Calculated properties

Calculations on tetragonal InHg2AgS4 (I-42m, tetragonal) with r2SCAN with spin–orbit coupling (remark: The undoped crystal's own electrons and holes change the coefficient by 10 μV/K or more up to 10¹⁹ per cm³ at 600 K and up to 10²⁰ at 900 K, and the second set's often at heavier doping and lower temperature too. Those values, of which some even have their sign reversed, hang on the gap, and on giving electrons and holes the same relaxation time. r2SCAN usually makes a gap too narrow. HSE06 gives these bands a gap of 0.90 eV) yield an intrinsic conductivity per unit relaxation time (σ/τ) at T = 300 K of 0.011 ×10¹⁸ per Ω m s, an intrinsic conductivity per unit relaxation time (σ/τ) at T = 600 K of 0.32 ×10¹⁸ per Ω m s and an intrinsic conductivity per unit relaxation time (σ/τ) at T = 900 K of 1.2 ×10¹⁸ per Ω m s. Calculations on 2H-NiBaO3 with r2SCAN+U with spin–orbit coupling yield a σ_aa/τ at zero doping and T = 900 K of 0.00011 ×10¹⁸ per Ω m s and an intrinsic c-axis conductivity normalised by the relaxation time τ at 900 K of 0.00015 ×10¹⁸ per Ω m s. With HSE06 with spin–orbit coupling, we obtain for tetragonal ZnCu2SiSe4 (I-42m, tetragonal) an intrinsic conductivity per unit relaxation time (σ/τ) at T = 900 K of 0.00041 ×10¹⁸ per Ω m s. With HSE06 with spin–orbit coupling, we obtain for orthorhombic Ba5P4 (Cmce, orthorhombic) a σ_aa/τ at zero doping and T = 900 K of 0.00013 ×10¹⁸ per Ω m s, a ratio of b-axis electrical conductivity to relaxation time at 900 K without doping of 0.0012 ×10¹⁸ per Ω m s and an intrinsic c-axis conductivity normalised by the relaxation time τ at 900 K of 0.0018 ×10¹⁸ per Ω m s. With HSE06 with spin–orbit coupling, we obtain for monoclinic ordered BaTe0.5Se2.5 (Cm, monoclinic) an intrinsic conductivity per unit relaxation time (σ/τ) at T = 600 K of 0.00048 ×10¹⁸ per Ω m s and an intrinsic conductivity per unit relaxation time (σ/τ) at T = 900 K of 0.024 ×10¹⁸ per Ω m s. Calculations on trigonal PtBiSbO6 (P-31c, trigonal) with r2SCAN with spin–orbit coupling yield an intrinsic conductivity per unit relaxation time (σ/τ) at T = 900 K of 0.00062 ×10¹⁸ per Ω m s. Calculations on alpha-SnSe (Pnma, orthorhombic) with r2SCAN with spin–orbit coupling (remark: The undoped crystal's own electrons and holes change the coefficient by 10 μV/K or more up to 10¹⁸ per cm³ at 900 K, and the second set's often at heavier doping and lower temperature too. Those values hang on the gap, and on giving electrons and holes the same relaxation time. r2SCAN usually makes a gap too narrow. HSE06 gives these bands a gap of 1.01 eV) yield an intrinsic conductivity per unit relaxation time (σ/τ) at T = 600 K of 0.0019 ×10¹⁸ per Ω m s and an intrinsic conductivity per unit relaxation time (σ/τ) at T = 900 K of 0.062 ×10¹⁸ per Ω m s. With HSE06 with spin–orbit coupling, we obtain for Bi4Se5S (C2/m) an undoped electrical conductivity over relaxation time along the third principal axis at 300 K of 0.21 ×10¹⁸ per Ω m s, an undoped electrical conductivity over relaxation time along the third principal axis at 600 K of 0.80 ×10¹⁸ per Ω m s and an undoped electrical conductivity over relaxation time along the third principal axis at 900 K of 1.6 ×10¹⁸ per Ω m s. Calculations on rhombohedral RhAuS2 (R-3m, rhombohedral) with HSE06 with spin–orbit coupling yield an intrinsic conductivity per unit relaxation time (σ/τ) at T = 900 K of 0.0015 ×10¹⁸ per Ω m s. Calculations on AuInTe2 (I-42m) with HSE06 with spin–orbit coupling yield an intrinsic conductivity per unit relaxation time (σ/τ) at T = 900 K of 0.00019 ×10¹⁸ per Ω m s. Calculations on HfTiS4 (P2/m) with r2SCAN with spin–orbit coupling (remark: The undoped crystal's own electrons and holes change the coefficient by 10 μV/K or more up to 10¹⁹ per cm³ at 600 K and up to 10¹⁹ at 900 K, and the second set's often at heavier doping and lower temperature too. Those values hang on the gap, and on giving electrons and holes the same relaxation time. r2SCAN usually makes a gap too narrow. HSE06 gives these bands a gap of 1.08 eV) yield a σ/τ (undoped, best-conducting axis, 300 K) of 0.00017 ×10¹⁸ per Ω m s, a σ/τ (undoped, best-conducting axis, 600 K) of 0.082 ×10¹⁸ per Ω m s, a σ/τ (undoped, best-conducting axis, 900 K) of 0.90 ×10¹⁸ per Ω m s, an intrinsic conductivity per relaxation time σ/τ at 300 K along the second most conductive axis of 0.00013 ×10¹⁸ per Ω m s, an intrinsic conductivity per relaxation time σ/τ at 600 K along the second most conductive axis of 0.080 ×10¹⁸ per Ω m s and an intrinsic conductivity per relaxation time σ/τ at 900 K along the second most conductive axis of 0.79 ×10¹⁸ per Ω m s. Calculations on monoclinic GaZnCuSe3 (Cm, monoclinic) with r2SCAN with spin–orbit coupling (remark: The undoped crystal's own electrons and holes change the coefficient by 10 μV/K or more up to 10¹⁸ per cm³ at 600 K and up to 10¹⁹ at 900 K, and the second set's often at heavier doping and lower temperature too. Those values, of which some even have their sign reversed, hang on the gap, and on giving electrons and holes the same relaxation time. r2SCAN usually makes a gap too narrow. HSE06 gives these bands a gap of 1.17 eV) yield an undoped electrical conductivity over relaxation time along the third principal axis at 300 K of 0.00042 ×10¹⁸ per Ω m s, an undoped electrical conductivity over relaxation time along the third principal axis at 600 K of 0.065 ×10¹⁸ per Ω m s and an undoped electrical conductivity over relaxation time along the third principal axis at 900 K of 0.40 ×10¹⁸ per Ω m s.